{"compound": "amorphous Ga-Zn mixed oxide with a molar Ga-to-Zn ratio of 5:1", "system": "Ga atom (neighbours O at 1.87, 1.87, 1.91 and 1.97 Å; nearest metal Ga at 2.69 Å; 4.82 Å from the defect) at an O vacancy holding one H (charge 0; as H on metal; the missing O was bonded to 3 Ga; nearest metals Ga at 1.5 Å, Ga at 2.9 Å, Ga at 3.1 Å, Ga at 3.2 Å and Ga at 3.3 Å)", "method": "DFT (r2SCAN)", "remark": "not checked against measurements; a learned potential made the glass; this method's Ga and In couplings were 30 to 70% too small in two measured radicals; the isotropic part lacks core polarization; this form is never the stable one in HSE06", "isotropic ⁶⁹Ga hyperfine coupling [MHz]": 641, "principal ⁶⁹Ga hyperfine value (smallest in size) [MHz]": 605, "principal ⁶⁹Ga hyperfine value (middle in size) [MHz]": 612, "principal ⁶⁹Ga hyperfine value (largest in size) [MHz]": 707}
{"compound": "amorphous In-Ga mixed oxide with a molar In-to-Ga ratio of 1:5", "system": "metal with the most spin at an O vacancy holding one H (charge 0; with one electron trapped on metals)", "method": "LAK on r2SCAN geometries", "remark": "not checked against measurements; a learned potential made the glass; the isotropic part lacks core polarization; such forms are almost never the stable ones; some sites may ionize in a larger cell", "isotropic ⁶⁹Ga hyperfine coupling (mean over 17 sites where that is Ga) [MHz]": 2715, "isotropic ⁶⁹Ga hyperfine coupling (lowest of 17 sites where that is Ga) [MHz]": 1113, "isotropic ⁶⁹Ga hyperfine coupling (highest of 17 sites where that is Ga) [MHz]": 4098, "scatter (1σ) of the isotropic ⁶⁹Ga hyperfine coupling (over 17 sites where that is Ga) [MHz]": 924, "isotropic ⁶⁹Ga hyperfine coupling (mean over the 13 sites where it's bonded to 3 O) [MHz]": 2857, "isotropic ⁶⁹Ga hyperfine coupling (mean over the 4 sites where it's bonded to 4 O) [MHz]": 2255}